Calculated properties

* CuHgZnBr5 (C222): r²SCAN+rVV10 E_form -0.64 eV/atom
* YFe3RhAs12 (P2/c): r2SCAN meta-GGA E_form -0.38 eV/atom
* AlF7Mg2 (P-1, no. 2): r2SCAN meta-GGA E_form -3.82 eV/atom
* As2Ga10SiTe13Zn2 (P1, no. 1): r²SCAN+rVV10 E_form -0.38 eV/atom
* Mo3Si2 (P4/mbm, no. 127): r2SCAN meta-GGA E_form -0.26 eV/atom
* BiGeTe3 (R-3, no. 148): r²SCAN+rVV10 E_form -0.19 eV/atom
* Ga4Mg2Zn (I4/mmm, no. 139): r2SCAN meta-GGA E_form -0.12 eV/atom
* ScRhAl2 (Cmcm): DFT (PBEsol) E_form -0.80 eV/atom